tetragonal PtPd3Se4 (space group P42/m)
functional: RPBE
remark: +3.46 eV and +3.86 eV on other faces
ΔE_OOH* (RPBE): 4.198 eV

orthorhombic Pb3TlPd2 (space group Fmm2)
functional: RPBE
remark: +3.83 eV on another face
ΔE_OOH* (RPBE): 3.63 eV

triclinic Pd13Te2(221) surface (space group P-1), slab: large
functional: RPBE
ΔE_OOH* (RPBE): 4.12 eV

orthorhombic Pd4Te (space group Fdd2)
functional: RPBE
remark: +3.56 eV on another face
ΔE_OOH* (RPBE): 4.24 eV

orthorhombic SnCu2Te2Se (space group Imm2)
functional: RPBE
remark: +3.73 eV on another face
ΔE_OOH* (RPBE): 4.173 eV